DFT results

C10H8Br4CdN2 (space group P21/c) | r2SCAN+rVV10 | mean Bader effective charge QB of N: -1.33 e | mean Bader effective charge QB of H: 0.10 e | mean Bader effective charge QB of Cd: 1.15 e | mean Bader effective charge QB of C: 0.20 e | mean Bader effective charge QB of Br: -0.34 e
AgGeS2 (space group Pmn21) | r2SCAN | incompressibility: 48 GPa